{"formula": "Co4Pd3", "sg": "C2/m", "xc": "DFT-PBEsol", "minimum distance between any two atoms [angstrom]": 2.353}
{"formula": "SnGe2Te3", "sg": "Cm", "xc": "DFT-PBE", "minimum distance between any two atoms [angstrom]": 2.848}
{"formula": "Al2AsSb", "sg": "Cm", "xc": "DFT-PBEsol", "minimum distance between any two atoms [angstrom]": 2.572}
{"formula": "HfTiSi4", "sg": "P2/c", "xc": "DFT-PBEsol", "minimum distance between any two atoms [angstrom]": 2.512}
{"formula": "PtCu", "sg": "C2/m", "xc": "DFT-r2SCAN", "minimum distance between any two atoms [angstrom]": 2.574}
{"formula": "BaAg2HfO4", "sg": "C2/m", "xc": "DFT-PBEsol", "minimum distance between any two atoms [angstrom]": 2.021}
{"formula": "Sc2TiSiO7", "sg": "Cm", "xc": "DFT-PBE", "minimum distance between any two atoms [angstrom]": 1.636}
{"formula": "ordered TiGe0.5Si1.5", "sg": "C2", "xc": "DFT-PBE", "minimum distance between any two atoms [angstrom]": 2.557}
{"formula": "CdZn2SSe2", "sg": "Cm", "xc": "DFT-PBE", "minimum distance between any two atoms [angstrom]": 2.358}
{"formula": "aluminium tantalate (AlTaO4)", "sg": "P2/c", "xc": "DFT-PBE", "minimum distance between any two atoms [angstrom]": 1.911}
{"formula": "HfTiO4", "sg": "C2/m", "xc": "DFT-PBEsol", "minimum distance between any two atoms [angstrom]": 1.747}
{"formula": "ZrTiSi2", "sg": "P21/m", "xc": "DFT-PBEsol", "minimum distance between any two atoms [angstrom]": 2.414}
{"formula": "ordered Ga0.2Al0.8P0.8As0.2", "sg": "Cm", "xc": "DFT-PBE", "minimum distance between any two atoms [angstrom]": 2.380}
{"formula": "Cs2KRbS6", "sg": "Cm", "xc": "DFT-PBEsol", "minimum distance between any two atoms [angstrom]": 2.081}
{"formula": "ordered Mg0.5Zn0.5O", "sg": "C2/m", "xc": "DFT-PBEsol", "minimum distance between any two atoms [angstrom]": 2.098}
{"formula": "chalcopyrite AgGaSe2", "sg": "I-42d", "case": "(110) surface, 4.2 Å film", "xc": "DFT-PBEsol", "remark": "doubtful", "minimum distance between any two atoms [angstrom]": 2.346}